DFT results

r2SCAN gives the (001) surface of Li2RuO3 in C2/m a surface energy of 1.05 J m⁻².
HSE06 gives SnV₃O₈ in P2 a maximum local magnetic moment of 0.81 μB, a μ0M of 0.29 T and an energy advantage of parallel spin alignment over the best alternative arrangement of 3 meV per magnetic atom.
r2SCAN gives Sc₂AlH₂ in P-3m1 a magnetic moment per atom of 0.00 Bohr magnetons per atom.
r2SCAN predicts that the (0 1 0) surface plane of BaSiN₂ in Cmce has a semilocal EA of -1.79 eV and an IE (semilocal DFT) of 1.63 eV.
r²SCAN+rVV10 gives the (10-3) surface of Pd5Se4 in P21/c a work function Φ of 5.36 eV.
r2SCAN gives CaMn₂F₆ in P4₂/mnm a maximum local magnetic moment of 4.23 μB, a μ0M of 0.00 T and an energy advantage of parallel spin alignment over the best alternative arrangement of -20 meV per magnetic atom.
r2SCAN gives Mg4GeN4 in P-1 a heat of formation of -0.82 eV per atom.
r²SCAN+rVV10 gives Ba15VP48 in P1 a G of 25 GPa and an elastic modulus (E) of 64 GPa.